Computed values

* the reaction N2H4* + F* → NH2NH* + HF* on Ir(111) precovered with 11.6 F per nm², 1.03 nm² cell: optB88-vdW//rev-vdW-DF2 (remark: the same calculation in rev-vdW-DF2 missed its lab check on clean surfaces' barriers) transition-state destabilization relative to the clean surface, both energies referenced to the gas (positive = less stable) -1.75 eV
* dissociation of adsorbed NH3 into adsorbed NH2 and H on N(CH3)2-precovered Mo(110) (4.5 N(CH3)2 per nm²), 1.12 nm² cell: r2SCAN+rVV10//rev-vdW-DF2 (remark: the same calculation in rev-vdW-DF2 missed its lab check on clean surfaces' barriers; the barrier may be too high, as the path starts above the reactants' lowest state; the layer rearranges into a higher form than its reference, and a lower one may exist) transition-state destabilization relative to the clean surface, both energies referenced to the gas (positive = less stable) 0.56 eV
* reaction Ru(EtCp)(dmpd)* → Ru(CH3C(CH)CHC(CH2)CH3)(EtCp)* + H* on Ru(0001) precovered with 1.3 dmpd per nm², 1.59 nm² cell, dmpd: 2,4-dimethylpentadienyl: optB88-vdW//rev-vdW-DF2 (remark: the same calculation in rev-vdW-DF2 missed its lab check on clean surfaces' barriers; it binds differently on the clean surface) transition-state destabilization relative to the clean surface, both energies referenced to the gas (positive = less stable) 0.50 eV
* the reaction Al(CH3)2Cl* → Al(CH3)2* + Cl* on Al-terminated θ-CuAl2(001) precovered with 6.8 CH3 per nm², 1.46 nm² cell: r2SCAN+rVV10//rev-vdW-DF2 (remark: the same calculation in rev-vdW-DF2 missed its lab check on clean surfaces' barriers; the surface itself rearranges; the layer rearranges into a higher form than its reference, and a lower one may exist; the saddle is mainly another motion than the bond's breaking; it binds differently on the clean surface) transition-state destabilization relative to the clean surface, both energies referenced to the gas (positive = less stable) 1.06 eV
* MoCl5* → MoCl4* + Cl* on H-precovered, Si-terminated tetragonal MoSi2(112) (7.3 H/nm²), 1.24 nm² cell: RPBE//rev-vdW-DF2 (remark: the surface itself rearranges; the layer rearranges into a higher form than its reference, and a lower one may exist; it binds differently on the clean surface) transition-state destabilization relative to the clean surface, both energies referenced to the gas (positive = less stable) 1.94 eV
* reaction H2* → 2 H* on Al/Ni-terminated NiAl(110) precovered with 7.5 Cl per nm², 0.94 nm² cell: rev-vdW-DF2 (remark: this method missed its lab check on clean surfaces' barriers; it binds differently on the clean surface) transition-state destabilization relative to the clean surface, both energies referenced to the gas (positive = less stable) -0.28 eV
* reaction SiH4* → SiH3* + H* on Ni/Si-terminated NiSi(111) precovered with 1.3 (Cp) per nm², 1.54 nm² cell: optB88-vdW//rev-vdW-DF2 (remark: the same calculation in rev-vdW-DF2 missed its lab check on clean surfaces' barriers; the barrier may be too low, as DFT didn't follow the whole path; the clean surface's cell may differ in width; the clean surface's value is doubtful; it binds differently on the clean surface) transition-state destabilization relative to the clean surface, both energies referenced to the gas (positive = less stable) -0.01 eV
* the reaction HCl* → Cl* + H* on Al/Sc-terminated Al3Sc(111) precovered with 8.6 Cl per nm², 1.16 nm² cell: rev-vdW-DF2 (remark: this method missed its lab check on clean surfaces' barriers; the clean surface's value is doubtful; it binds differently on the clean surface) transition-state destabilization relative to the clean surface, both energies referenced to the gas (positive = less stable) 0.50 eV
* SiClF* → SiCl* + F* on Si-terminated C54-TiSi2(111) (17.6 preadsorbed Si/nm²), 1.36 nm² cell: optB88-vdW//rev-vdW-DF2 (remark: the same calculation in rev-vdW-DF2 missed its lab check on clean surfaces' barriers; the layer has a lower arrangement that the search missed; the surface itself rearranges; the layer rearranges into a lower form than its reference; the search may have missed a lower arrangement of the layer) transition-state destabilization relative to the clean surface, both energies referenced to the gas (positive = less stable) -0.87 eV
* the reaction SiH2Cl2* → SiH2Cl* + Cl* on Co/Si-terminated CoSi(100) precovered with 20.5 Co per nm², 1.17 nm² cell: RPBE//rev-vdW-DF2 (remark: the saddle is mainly another motion than the bond's breaking; it binds differently on the clean surface; further bonds break past the saddle) transition-state destabilization relative to the clean surface, both energies referenced to the gas (positive = less stable) 0.71 eV